Task: estimate the HSE06 ΔSCF on r²SCAN+rVV10 geometries result for an O atom (bonded to Ru, and to Hf of the surface) of intact adsorbed RuO4 on hydroxylated monoclinic HfO2(001), with 7.6 bridging OH per nm² (coverage 0.95 per nm²) (remark: not checked against measurements; less sure, as electrons probably drifted into a level that the hole pulls down).
Answer: O 1s binding energy minus that of O bonded to Ru in gaseous RuO₄ -2.16 eV

Task: estimate the r²SCAN+rVV10 result for the reaction CH3* + H* → CH4(g) (recombinative desorption) at facing atoms of two dimer rows (Ge-CH3 and Sn-H) on otherwise clean Ge(001)-2×1 (2.56 nm² cell).
Answer: ZPE contribution to the activation energy -0.05 eV and difference in zero-point energy between the separated products and the reactant state (products minus reactant) 0.04 eV

Q: What does HSE06 give for an Ir dopant on a Ti site in rutile titanium dioxide (charge +1, spin 1, about D2h symmetry, nucleus: O with 3 Ti at 1.94 to 1.98 Å, 4.57 Å from the atom with the most spin, mean of 8 alike)?
A: The a_iso(¹⁷O) is -0.20 MHz, the axial component of the ¹⁷O hyperfine tensor, (A∥ − A_iso)/2 is -0.35 MHz, the net spin within the atom's Voronoi cell is 0.003 electrons and the Np↑ − Np↓ in the atom's PAW sphere is 0.003 electrons.

Q: What does r²SCAN+rVV10 give for lithium and yttrium co-doped ZnO, rocksalt phase, at 16.7% and 16.7% of the cation sites, respectively (relaxed lattice parameters and positions (zero stress), one Zn₃₂Li₈Y₈O₄₈ SQS, no configurational averaging)?
A: The mean net Bader charge of Zn is 1.31 e, the mean net Bader charge of Y is 2.16 e, the mean net Bader charge of Li is 0.90 e and the mean net Bader charge of O is -1.38 e.

Task: estimate the HSE06 result for W on a lattice site in carbon (C) (#227) (charge: +1 e, spin state: S = 1/2, approximate point group: -42m (D2d)).
Answer: combined contribution of all carbon atoms to the net spin magnetisation 0.30 electrons and combined contribution of all tungsten atoms to the net spin magnetisation 0.70 electrons

Task: estimate the transition-state theory with Eckart tunneling on ωB97M-V//ωB97X-D3(BJ) result for the gas-phase ligand exchange Hf(N(CH3)2)4 + SiCl4 → Hf(N(CH3)2)3Cl + SiCl3N(CH3)2 (remark: not checked against measurements; a far lower saddle may exist; overstated, as the saddle lies below the reactants).
Answer: log10 of the per-collision reaction probability at 100 °C in the high-pressure limit -0.9, log10 of the per-collision reaction probability at 200 °C in the high-pressure limit -2.3, log10 of the per-collision reaction probability at 300 °C in the high-pressure limit -3.2 and log10 of the per-collision reaction probability at 400 °C in the high-pressure limit -3.8

Q: What does HSE06 on r²SCAN geometries give for an O atom (bonded to 3 In; 3.10 Å from the defect) at an O vacancy holding one H (charge +1; as H on metal; the missing O was bonded to 4 In; nearest metals In at 2.1 Å, In at 2.3 Å, In at 2.5 Å, In at 2.6 Å and Ga at 3.3 Å) in amorphous phase of In-Ga-Zn-O with 4:1:1 cation stoichiometry (remark: such values missed their lab check; a learned potential made the glass)?
A: The ¹⁷O quadrupole coupling constant (C_Q) is 6.42 MHz.

Q: What does RPBE//r²SCAN+rVV10 give for the etch step (*Ge)2(*SiH)Ge• + NF3(g) → (*Ge)2(*SiH)GeF + NF2(g) (the dangling bond taking F from NF3) on H/Si₀.₅Ge₀.₅(100)-(2×1) at a coverage of one H on each dimer atom (periodic slab with a lateral area of 1.22 nm²) (remark: not checked against measurements; one random arrangement of the alloy)?
A: The E_ads = E(surface + reactant) − E(surface) − E(reactant) is 0.11 eV, the reaction energy ΔEr (free reactants → free products) is -2.10 eV, the energy change on forming the adsorbed products from the separated reactants is -1.95 eV and the energy required to desorb the volatile reaction product is -0.16 eV.

Q: What does transition-state theory on HSE06-D3(BJ)//r²SCAN+rVV10 with a ωB97M-V cluster correction give for the etch step (*Ge)SiH2(OH) + HF(g) + H2O(g) → *GeH + H2O(g) + SiH2F(OH)(g) (HF breaking the last Si-Ge back bond, with H2O as the proton's relay) on Ge(111) with a single hydrogen atom chemisorbed on each first-layer germanium atom (periodic slab with a lateral area of 1.25 nm²) (remark: r2SCAN+rVV10 missed its lab check on barriers)?
A: The base-10 logarithm of the first-order rate constant in s⁻¹ for reaction of the adsorbed reactant at 25 °C is -7.4, the base-10 logarithm of the first-order rate constant in s⁻¹ for reaction of the adsorbed reactant at 250 °C is 0.0 and the base-10 logarithm of the first-order rate constant in s⁻¹ for reaction of the adsorbed reactant at 600 °C is 3.9.

Task: estimate the rev-vdW-DF2 result for the cleavage reaction N₂H₄(a) → 2 NH₂(a) on the CH₂CHCH₂-covered Ir(211) facet (1.8 CH₂CHCH₂ per square nanometre) (simulation cell of 1.09 nm² in the surface plane) (remark: this method missed its lab check on clean surfaces' barriers; any barrier to entering the layer is left out).
Answer: transition-state energy relative to the gas-phase reactant -1.35 eV

Task: estimate the r²SCAN+rVV10 result for the reaction Ge-Ge + H2O → Ge-OH + H-Ge of one molecule with one Ge-Ge bond in amorphous GeSe (at one 2.65 Å bond picked for a low transition state, with the attacked Ge bonded to 2 Se and 2 Ge, and the leaving Ge to 2 Se and 2 Ge at angles of 99°, 108° and 140° to the bond, in the product) (remark: a learned potential made the glass).
Answer: atoms-in-molecules (AIM) charge on the Ge undergoing attack 0.95 e, Bader charge of the leaving germanium 0.73 e, net atomic charge of the molecule's O from Bader analysis -1.27 e and AIM charge on the hydrogen atom being transferred -0.06 e

Task: estimate the DD-r²SCAN result for a Ni dopant on a La site in hexagonal lanthanum oxide (#164) (net spin moment: 3 μB for charge 0, 2 μB for charge -1) (remark: such values missed their lab check).
Answer: lattice relaxation energy in charge state 0, starting from the relaxed structure of charge state -1 1.38 eV, SHR in charge state 0, from the geometry of charge state -1 29, effective vibrational quantum ħΩ at charge 0 along the generalized coordinate Q between charge states 0 and -1 44 meV, lattice relaxation energy in charge state -1, starting from the relaxed structure of charge state 0 1.42 eV, SHR in charge state -1, from the geometry of charge state 0 33 and effective vibrational quantum ħΩ at charge -1 along the generalized coordinate Q between charge states 0 and -1 39 meV

Q: What does PBEsol give for the band of the antisymmetric Ir-C stretch of CH bonded to two C and Ir (mixed with the skeletal bend at CH bonded to two C and Ir; rock of CH2 bonded to two C; the higher in wavenumber of 2 such; 2 modes per cell) at the reacting site after the step O-H* + Ir(EtCp)(cod) → O-Ir(cod)* + EtCpH (cod = 1,5-cyclooctadiene) on low-cristobalite SiO₂(101) (single-silanol coverage: 4.9 nm⁻²) (lateral cell size 1.6 nm²) (remark: not checked against measurements; another conformer than in r2SCAN+rVV10; the product may have lower forms)?
A: The infrared intensity per cell for polarization perpendicular to the surface is 0.1 km/mol.

Q: What does RPBE at r²SCAN's lattice give for the complex formed by a B dopant on a Ga site and the N self-interstitial in gallium nitride (GaN) (charge +3, Cs symmetry, local vibrational mode: the 2nd highest of 13)?
A: The harm. freq. is 1177 cm^-1.

Task: estimate the HSE06 on r²SCAN geometries result for a Ga atom (bonded to 4 O at 1.85 to 1.89 Å) in a-InGaO (In:Ga = 1:2) (pristine, quenched model 7) (remark: such values missed their lab check; a learned potential made the glass).
Answer: NQCC C_Q for Ga-71 -16.5 MHz

Q: What does PBEsol at r²SCAN's lattice give for P on In's site in zinc-blende InP (F-43m) (charge 0, C3v symmetry, local vibrational mode: the highest of 6, 2-fold degenerate)?
A: The harmonic frequency calculated in the 64-atom host supercell with one k-point is 384 cm^-1.

Q: What does PBEsol give for polar orthorhombic (Pca21) Hf0.5Zr0.5O2 with Sr on 3.12% of the cation sites and compensating vacancies on 1.56% of the O sites ((111) film at -3% biaxial strain, one quasi-random Zr16Hf15SrO63 cell, lowest unconstrained path found for polarization reversal in 32 formula units) (remark: not checked against measurements)?
A: The polarisation switching barrier is 21.7 meV per formula unit.

Q: What does r2SCAN give for N in an interstitial position in HZO (HfZrO₄) (#7) (net spin moment: 1 μB for charge -2, 0 μB for charge -3) (remark: one charge is never the lowest (negative U); the same atoms are lower as another defect; the host also self-traps holes; such values missed their lab check)?
A: The FWHM at 0 K of the luminescence from hole capture by a centre of charge -3 is 0.50 eV.

Task: estimate the r2SCAN result for a Ga atom (bonded to 4 O; to 5 O without the defect; 2.14 Å from the defect) at an O vacancy (charge +2; the missing O was bonded to 1 In and 2 Ga; nearest metals Ga at 2.1 Å, Ga at 2.2 Å, In at 2.3 Å, Ga at 3.2 Å and In at 3.5 Å) in a-InGaO (In:Ga = 2:1) (remark: such values missed their lab check; a learned potential made the glass; the sign means little, as η is near 1).
Answer: NQCC C_Q for Ga-71 -19.9 MHz and η (EFG) 1

Task: estimate the DD-PBE0 on HSE06 geometries result for a Ca dopant on an Al site in alpha-alumina (charge 0, spin 1/2, about C1 symmetry, nucleus: Ca with 6 O at 2.08 to 2.31 Å, part of the defect, 2.15 Å from the atom with the most spin).
Answer: eQV_zz/h for ⁴³Ca -4.98 MHz and net spin within the atom's Voronoi cell 0.014 electrons

Task: estimate the r2SCAN result for an O atom (bonded to 3 Ga at 1.86 to 1.95 Å) (the lower in coupling of 2 such) in a-GaZnO (Ga:Zn = 2:1) (pristine, quenched model 5) (remark: such values missed their lab check; a learned potential made the glass).
Answer: ¹⁷O quadrupole coupling constant (C_Q) 4.84 MHz and η (EFG) 0.32

Task: estimate the r²SCAN+rVV10//rev-vdW-DF2 result for the reaction 1/2 [Cu(Me-amd)]2(g) + 1/2 chd(g) → Cu(s) + HMe-amd(g) + 1/2 C6H6(g) (HMe-amd: N,N'-dimethylacetamidine, Me-amd: N,N'-dimethylacetamidinate, chd: 1,3-cyclohexadiene) (remark: this method missed its lab check, putting depositions too far uphill).
Answer: ZPE-uncorrected reaction energy (electronic energies only) -0.94 eV, thermodynamic driving force as ΔG of reaction at 200 °C, each gas at 1 bar -1.37 eV, thermodynamic driving force as ΔG of reaction at 300 °C, each gas at 1 bar -1.46 eV and thermodynamic driving force as ΔG of reaction at 400 °C, each gas at 1 bar -1.55 eV

Task: estimate the ωB97M-V/SMD//B3LYP-D4 with no outer waters result for [Ag(C₂H₄NO₂)₂]⁻(aq) (distorted T-shaped, singlet, ligand bound by 2 amine N and 1 carboxyl O; ligand, in any protonation state: glycinate).
Answer: lowest Ag–N(amino) Wiberg bond order 0.26 and max Ag–N(amine, ligand) WBI 0.27

Q: What does r2SCAN give for an O atom (bonded to 2 Ga and 1 Zn; to 2 Ga and 2 Zn without the defect; 2.93 Å from the defect) at an O vacancy holding two H (charge 0; as two H on metals; the missing O was bonded to 1 In, 1 Ga and 1 Zn; nearest metals Zn at 2.1 Å, Ga at 2.2 Å, In at 2.6 Å, Ga at 2.8 Å and Zn at 3.1 Å) in amorphous phase of In-Ga-Zn-O with 1:4:1 cation stoichiometry (remark: such values missed their lab check; a learned potential made the glass)?
A: The ¹⁷O quadrupole coupling constant (C_Q) is 4.79 MHz and the η (EFG) is 0.14.